When KTlTiO3 (C2/c, no. 15) is calculated with HSE06 hybrid DFT, the calculated min. direct gap is 3.95 eV, the calculated fundamental gap including spin–orbit effects is 3.64 eV and the calculated direct band gap with SOC is 3.69 eV.
When Rb2Ag2ThSe4 (C2/m, no. 12) is calculated with HSE06 hybrid DFT, the calculated min. direct gap is 1.91 eV, the calculated fundamental gap including spin–orbit effects is 1.89 eV and the calculated direct band gap with SOC is 1.89 eV.
We ran HSE06 hybrid DFT on K2NaGdF6 (Fm-3m, no. 225) and found that its calculated min. direct gap is 8.05 eV.
We ran HSE06 hybrid DFT on KY(CO3)2 (C2/c) and found that its calculated min. direct gap is 6.19 eV and its calculated fundamental gap including spin–orbit effects is 6.19 eV.